Within transition-state theory on PBEsol, an isolated Rh adatom on Rh(111) with 0.25 ML of Si substituted into the surface layer (remark: not checked against measurements; the added element's arrangement is assumed; the prefactor is assumed, and may be tenfold off) is found to have a rate per path of exchange with a surface atom (25 °C) of 2.5e-07 s⁻¹, a rate per path of exchange with a surface atom (100 °C) of 0.0017 s⁻¹, a rate per path of exchange with a surface atom (250 °C) of 40 s⁻¹ and a rate per path of exchange with a surface atom (400 °C) of 11000 s⁻¹.

Within transition-state theory on PBEsol with r2SCAN+rVV10's prefactor, a single Mo adatom on Al(110) (remark: the same calculation in r2SCAN+rVV10 missed its lab check on barriers; the adatom is metastable, as it's lower once it enters or rearranges the surface; the prefactor is assumed, and may be tenfold off) is found to have a rate per path of exchange with a surface atom (25 °C) of 8.4e+10 s⁻¹ and a rate per path of exchange with a surface atom (100 °C) of 1.9e+11 s⁻¹.

Within transition-state theory on PBEsol with r2SCAN+rVV10's prefactor, a single Ru adatom on two layers of pseudomorphic Ag on W(110) (remark: not checked against measurements; the adatom is partly embedded, or the surface buckles under it; probably depends on the cell's size; the added element's arrangement is assumed; the prefactor is assumed, and may be tenfold off) is found to have a rate per path of exchange with a surface atom (25 °C) of 0.011 s⁻¹, a rate per path of exchange with a surface atom (100 °C) of 8.4 s⁻¹, a rate per path of exchange with a surface atom (250 °C) of 17000 s⁻¹ and a rate per path of exchange with a surface atom (400 °C) of 1.2e+06 s⁻¹.

an isolated Ru adatom on the single-layer Ta0.75Ru0.25/Ta(110) surface alloy was studied in transition-state theory on r2SCAN+rVV10 (remark: not checked against measurements; the added element's arrangement is assumed; the prefactor is assumed, and may be tenfold off), where its rate per path of exchange with a surface atom (25 °C) equals 0.40 s⁻¹, its rate per path of exchange with a surface atom (100 °C) equals 140 s⁻¹, its rate per path of exchange with a surface atom (250 °C) equals 110000 s⁻¹ and its rate per path of exchange with a surface atom (400 °C) equals 4.4e+06 s⁻¹.

a single Co adatom on In-substituted Cu(111) (In in 1/4 of the top layer) was studied in transition-state theory on RPBE with r2SCAN+rVV10's prefactor (remark: not checked against measurements; the added element's arrangement is assumed; the prefactor is assumed, and may be tenfold off), where its rate per path of exchange with a surface atom (25 °C) equals 10 s⁻¹, its rate per path of exchange with a surface atom (100 °C) equals 2000 s⁻¹, its rate per path of exchange with a surface atom (250 °C) equals 880000 s⁻¹ and its rate per path of exchange with a surface atom (400 °C) equals 2.5e+07 s⁻¹.

Within transition-state theory on r2SCAN+rVV10, an isolated Mo adatom on Mo(110) with 0.25 ML of Ni substituted into the surface layer (remark: not checked against measurements; the added element's arrangement is assumed; the prefactor is assumed, and may be tenfold off) is found to have a rate per path of exchange with a surface atom (25 °C) of 1.3e-06 s⁻¹, a rate per path of exchange with a surface atom (100 °C) of 0.0063 s⁻¹, a rate per path of exchange with a surface atom (250 °C) of 100 s⁻¹ and a rate per path of exchange with a surface atom (400 °C) of 22000 s⁻¹.

Within transition-state theory on r2SCAN+rVV10 with PBEsol's prefactor, Cu/Pd(110) (single adatom) (remark: this method missed its lab check on barriers; the slab's magnetism may be an artefact; the prefactor is assumed, and may be tenfold off) is found to have a rate per path of exchange with a surface atom (25 °C) of 2200 s⁻¹, a rate per path of exchange with a surface atom (100 °C) of 150000 s⁻¹, a rate per path of exchange with a surface atom (250 °C) of 1.8e+07 s⁻¹ and a rate per path of exchange with a surface atom (400 °C) of 2.5e+08 s⁻¹.

a single W adatom on one layer of pseudomorphic Au on Ru(0001) was studied in transition-state theory on PBEsol with r2SCAN+rVV10's prefactor (remark: not checked against measurements; the adatom is metastable, as it's lower once it enters or rearranges the surface; functionals disagree on its spin; the added element's arrangement is assumed; the prefactor is assumed, and may be tenfold off), where its rate per path of exchange with a surface atom (25 °C) equals 34000 s⁻¹, its rate per path of exchange with a surface atom (100 °C) equals 1.3e+06 s⁻¹, its rate per path of exchange with a surface atom (250 °C) equals 8.1e+07 s⁻¹ and its rate per path of exchange with a surface atom (400 °C) equals 8e+08 s⁻¹.

a single Cu adatom on Pb-substituted Co(0001) (Pb in 1/4 of the top layer) was studied in transition-state theory on RPBE (remark: not checked against measurements; the added element's arrangement is assumed; the prefactor is assumed, and may be tenfold off), where its rate per path of exchange with a surface atom (25 °C) equals 0.0024 s⁻¹, its rate per path of exchange with a surface atom (100 °C) equals 2.4 s⁻¹, its rate per path of exchange with a surface atom (250 °C) equals 6500 s⁻¹ and its rate per path of exchange with a surface atom (400 °C) equals 510000 s⁻¹.

Within transition-state theory on PBEsol with r2SCAN+rVV10's prefactor, the Ru adatom on pseudomorphic 2 ML Cu/Ir(111) (remark: not checked against measurements; the adatom is metastable, as it's lower once it enters or rearranges the surface; it's partly embedded in the top layer; the added element's arrangement is assumed; the prefactor is assumed, and may be tenfold off) is found to have a rate per path of exchange with a surface atom (25 °C) of 9.4e+10 s⁻¹ and a rate per path of exchange with a surface atom (100 °C) of 2.1e+11 s⁻¹.